Simulation summary

When a cubic PdSi(001) slab (P213, No. 198) (t_film = 4.9 Å) is calculated with DFT-PBE, the average distance from each atom to its closest neighbor is 2.486 angstrom, the film thickness (nucleus to nucleus) is 3.027 angstrom and the closest atom–atom distance is 2.467 angstrom. When a monoclinic Co2Fe5(110) slab (C2/m, No. 12) (t_film = 7.7 Å) is calculated with DFT-PBEsol, the largest atomic spin magnetic moment is 2.741 Bohr magnetons. We ran DFT-PBEsol on hexagonal Na3I2Br (P-6m2, No. 187) and found that its volume is 30.9 Å³ per atom. When N substituting for S (next to 3 Ti) in TiMoS4 (P-6m2) (1 in 16) is calculated with GFN1-xTB (tight binding) (remark: doubtful: it relaxed to a cell whose proportions differ from the given one's by over 8%), the DOS within ~0.4 eV of E_F is 0.332 states/eV per atom.